First-principles data

crystal	case	theory	remark	solute binding energy relative to a substitutional site in bulk NiSi, negative if bound [eV]
Sb on the Si site at the (101) twin boundary in MnP-type NiSi	on a Si site at a distance of 0.3 Å from the grain boundary plane, 1 solute atom per 1.01 nm² of boundary	r2SCAN meta-GGA	not checked against measurements	-0.77